Compound; Symmetry; System; Functional; Remark; Result
VWSi2 (vanadium tungsten silicide); P21/m, No. 11; -; r2SCAN meta-GGA; -; "density 8.83 g cm⁻³; formation energy ΔEcp relative to the most competing phases 182 meV per atom; cohesive energy 5.74 eV/atom; D(EF) 0.24 per eV per atom"
intermetallic CsRbPbSn; C2/c, No. 15; -; r2SCAN+rVV10; -; K0 12 GPa
intermetallic Ni2Pd3; P-3m1, No. 164; double counting: fixed, bands: r2scan, kelvin: 300; r2SCAN+DMFT at 300 K with a fixed double counting, paramagnetic; -; "DMFT-calculated electronic gap of the paramagnet 0.0 eV; largest long-lived local moment along one axis in paramagnetic DMFT 0.51 μB; largest DMFT instantaneous on-site magnetic moment (z component) 1.05 μB"
Si2Te; Cmcm; -; r2SCAN+rVV10; -; K0 38 GPa
ErZrSbO5; Pbcn; -; PET-OMat, harmonic, on a structure that the potential relaxed and DFT didn't; -; "MLIP-predicted lowest ω_opt(Γ) (< 0 if imaginary) 25 1/cm; highest Γ-point phonon frequency without LO-TO splitting (machine-learning potential) 725 1/cm; lowest phonon frequency at cell-doubling wavevectors from a machine-learning potential (negative if imaginary) 17 1/cm; frequency of the most unstable phonon mode with a machine-learned interatomic potential (negative, or 0 if all modes are stable) 0 1/cm; highest phonon frequency from a machine-learned interatomic potential 732 1/cm; average vibrational frequency calculated with a machine-learned force field 317 1/cm"
Zn3Fe2SiS8; Aem2, No. 39; -; r2SCAN meta-GGA; -; "maximum local magnetic moment 3.43 μB; magnetic polarization J 0.00 T; E(lowest non-FM order) − E(FM) -459 meV per magnetic atom"
B6P; R-3m; (01-12) surface; r2SCAN meta-GGA; -; E_surf 2.71 J m⁻²
HfC2O5; P-1, No. 2; spin-restricted; r2SCAN+rVV10; -; "density 4.79 g cm⁻³; cohesive energy 6.67 eV/atom; D(EF) 0.008 per eV per atom"
intermetallic SrIn2; P63/mmc, No. 194; -; the RPA on formation and cohesion (on r2SCAN's orbitals); from fcc In; RPA formation energy -0.51 eV/atom
intermetallic Sr7Ni2Pd15; P-3m1, No. 164; -; r2SCAN meta-GGA; -; "modulus of elasticity in shear 37 GPa; modulus of elasticity in tension 98 GPa"
6H-BaTcO3; P63/mmc; -; r2SCAN meta-GGA; -; enthalpy of formation -2.43 eV/atom
Bi2SiS5; P-1, No. 2; -; r2SCAN+rVV10; -; enthalpy of formation -0.50 eV/atom